{"compound": "Ba2NbTiO6", "space_group": "P4/mmm", "method": "PW91", "density of electronic states g(E) within roughly 0.2 eV on either side of the Fermi level [states/eV per atom]": 0.203}
{"compound": "orthorhombic Cd4S3Se", "space_group": "Pmm2", "method": "Stillinger-Weber (force field)", "remark": "without LO-TO splitting", "highest Γ-point phonon frequency [cm^-1]": 375}
{"compound": "monoclinic MoNaO15V5", "space_group": "Cm", "method": "PBE+U", "largest local magnetic moment (spin contribution) [μB]": 1.020}
{"compound": "27R-CSi", "space_group": "R3m", "method": "DFT-r2SCAN", "remark": "doubtful: it includes the strain energy of another functional's geometry", "formation energy from the elements [eV atom⁻¹]": -0.36, "lab value": "CSi (cubic, beta, F-43m): formation enthalpy = -65.3 kJ/mol (298.15 K)"}